Computed values

formula	case	theory	N(E) within ~0.2 eV of EF [states/eV per atom]
Ta3Nb4Rh	(110) film, about 9 Å thick, with Zr for the outermost Nb	DFT-r2SCAN	1.174